First-principles data

- N-precovered Ru(0001) (3.9 N per nm²) with adsorbed CHC, 1.02 nm² surface supercell: rev-vdW-DF2 (remark: the layer rearranges into a higher form than its reference, and a lower one may exist; the search may have missed a lower arrangement of the layer) Bader charge on the adsorbate (net) -0.68 e, adsorbate-induced work function change -0.20 eV, highest harmonic vibrational frequency of the adsorbate 3052 cm^-1
- MeNH2 adsorbed on bare Mo(110), associative (non-dissociative) adsorption at 0.89 nm⁻²: r2SCAN+rVV10 Bader charge on the adsorbate (net, positive for electron loss) 0.04 e, work function shift upon adsorption -0.82 eV